{"formula": "CoAu4Cu5", "sg": "P3m1", "xc": "r2SCAN meta-GGA", "energy of formation [eV per atom]": 0.13}
{"formula": "Ag3Li", "sg": "Pm-3m", "xc": "MACE-MPA-0 (machine-learned potential)", "shear modulus (Hill average) [GPa]": 23.43, "Young's modulus (Hill average) [GPa]": 62.47, "elastic constant C11 [GPa]": 77.75, "elastic constant C12 [GPa]": 54.73, "elastic constant C44 [GPa]": 37.57, "Poisson's ratio (Hill average)": 0.333}
{"formula": "MoTaTi2", "sg": "P4/mmm", "xc": "r2SCAN meta-GGA", "density of states within about 0.2 eV of the Fermi level [states/eV per atom]": 1.524, "mean Fermi velocity [10⁵ m/s]": 3.505}
{"formula": "hexagonal tungsten monocarbide", "case": "-2.4% axial strain in the [1-100] direction", "xc": "HSEsol", "computed band gap [eV]": 0.00, "experiment": "unstrained WC (P-6m2): band gap 0 eV (a metal, no gap)"}
{"formula": "WTiSe4", "sg": "P2/m", "xc": "r2SCAN+rVV10", "density [g/cm³]": 7.167, "mean distance to the nearest neighbour [Å]": 2.541, "lattice constant a [Å]": 5.929, "lattice constant b [Å]": 3.429, "lattice constant c [Å]": 6.241, "β of the conventional cell [°]": 90.04}
{"formula": "ordered HfPtS1.5Se2.5", "sg": "P3m1", "case": "-1% axial strain in the [1-100] direction", "xc": "HSE06+D3", "lattice constant a [Å]": 3.633, "lattice constant c [Å]": 23.44, "density [g/cm³]": 7.625, "mean distance to the nearest neighbour [Å]": 2.508, "shortest distance from S to its first shell of neighbours [Å]": 2.404, "longest distance from S to its first shell of neighbours [Å]": 2.528}
{"formula": "LuScO3", "sg": "R-3c", "xc": "SevenNet-l3i5+D3(BJ) (machine-learned potential)", "elastic constant C44 [GPa]": 52.61, "Poisson's ratio (Hill average)": 0.365, "longitudinal speed of sound in a polycrystal [km/s]": 5.308, "transverse speed of sound in a polycrystal [km/s]": 2.448, "elastic Debye temperature [K]": 348.4}
{"formula": "NiTiGeSi", "sg": "Pmn2_1", "xc": "optPBE-vdW", "energy of formation [eV per atom]": -0.34}
{"formula": "Ge3Si3C8", "sg": "R3m", "xc": "MACE-MPA-0 (machine-learned potential)", "shear modulus (Hill average) [GPa]": 113.8, "Young's modulus (Hill average) [GPa]": 286.6, "elastic constant C11 [GPa]": 356.8, "elastic constant C12 [GPa]": 153.3, "elastic constant C13 [GPa]": 73.53, "elastic constant C33 [GPa]": 474.1}
{"formula": "iron(II) metasilicate", "sg": "Pmma", "xc": "SOGGA", "density of states within about 0.2 eV of the Fermi level [states/eV per atom]": 0.432, "spin polarisation near the Fermi level [%]": -96.34, "largest spin moment on one atom [μB]": 3.578}
{"formula": "NiW3VSi7", "sg": "Pmm2", "xc": "PET-OMat-S (machine-learned potential)", "energy of formation [eV per atom]": 0.07}
{"formula": "Ag2SiTe3", "sg": "Cm", "case": "strained +6.75% in shear between [100] and [010]", "xc": "MVS", "density of states within about 0.4 eV of the Fermi level [states/eV per atom]": 0.312}
{"formula": "ordered Zn0.5Hg0.5S0.25Se0.5Te0.25", "sg": "Amm2", "xc": "DFT (PBEsol)", "computed band gap [eV]": 0.00}
{"formula": "ZnMgCa2N", "sg": "P4/mmm", "xc": "HSE06 hybrid DFT", "density of states within about 0.2 eV of the Fermi level [states/eV per atom]": 0.448, "shear modulus (Hill average) [GPa]": 37.93, "Young's modulus (Hill average) [GPa]": 92.45, "elastic constant C11 [GPa]": 97.25, "elastic constant C12 [GPa]": 25.59, "elastic constant C13 [GPa]": 35.28}
{"formula": "Ge6H14O5", "sg": "C2", "case": "at p = 3 GPa", "xc": "HLE16", "mean electron mass [electron masses]": 1.03}
{"formula": "Li3Mg", "sg": "Pm-3m", "case": "keeping the MgGa3 lattice", "xc": "DFT (PBEsol)", "remark": "without LO-TO splitting", "top optical phonon [cm⁻¹]": 397}
{"formula": "SiC", "sg": "P3m1", "case": "+2% uniaxial strain along [1-100], other dimensions held", "xc": "mBJ", "mean electron mass [electron masses]": 0.39, "experiment": "unstrained SiC (α, wurtzite, P63mc): electron mass 0.6 m_e"}
{"formula": "Lu3Si5N9O", "sg": "Pbcm", "xc": "SevenNet-0 (machine-learned potential)", "bulk modulus [GPa]": 176}
{"formula": "Zn6CuMn", "sg": "P4/mmm", "case": "+3% biaxial strain in (001), no Poisson relaxation", "xc": "OFR2", "net moment [μB per atom]": 0.41}
{"formula": "C6Cl4O2", "sg": "P21/c", "case": "+1.5% biaxial strain in the (001) plane", "xc": "r2SCAN+rVV10", "computed smallest direct gap [eV]": 1.587}
{"formula": "AgCuC4N6", "sg": "Amm2", "case": "ε_biax = +1% in the (001) plane", "xc": "OFR2", "computed smallest direct gap [eV]": 2.493}
{"formula": "ordered NiZr0.5Ti0.5", "sg": "C2/m", "case": "at p = 2.5 GPa", "xc": "r2SCAN meta-GGA", "volume [Å³ per atom]": 14.8}
{"formula": "Hg3Ni2Y3", "sg": "P-62m", "xc": "MACE-MPA-0 (machine-learned potential)", "volume [Å³ per atom]": 21.9}
{"formula": "CaSrSb", "sg": "I4/mmm", "xc": "PET-MAD-S 1.6 (machine-learned potential)", "energy of formation [eV per atom]": -1.12}
{"formula": "Al2In4P5As", "sg": "P3m1", "xc": "r2SCAN meta-GGA", "computed band gap [eV]": 1.24}
{"formula": "ZnAg4Sr", "sg": "P-6m2", "xc": "r2SCAN meta-GGA", "energy of formation [eV per atom]": -0.18}
{"formula": "Hg7Se5Te2", "sg": "R3m", "xc": "Stillinger-Weber (force field)", "volume [Å³ per atom]": 29.7}
{"formula": "TlAgRb2F6", "sg": "C2/m", "case": "+2% axial strain in the [100] direction", "xc": "HSE06 hybrid DFT", "computed band gap [eV]": 2.65}
{"formula": "FeTaTe3", "sg": "P21/m", "case": "no spin", "xc": "rev-vdW-DF2", "density of states within about 0.2 eV of the Fermi level [states/eV per atom]": 0.747, "energy relative to the ferromagnetic start [meV per Fe atom]": 193.9}
{"formula": "Co2YbO4", "sg": "P2/m", "xc": "HSE06 hybrid DFT", "remark": "4f moments left out", "largest spin moment on one atom [μB]": 1.882}
{"formula": "SnGeO3", "sg": "Cmcm", "xc": "r2SCAN meta-GGA", "remark": "doubtful", "computed smallest direct gap [eV]": 0.613}
{"formula": "ordered Hf0.25Zr0.25Ti1.5Mn", "sg": "I4/mmm", "case": "at p = 20 GPa", "xc": "r2SCAN meta-GGA", "volume [Å³ per atom]": 13.7}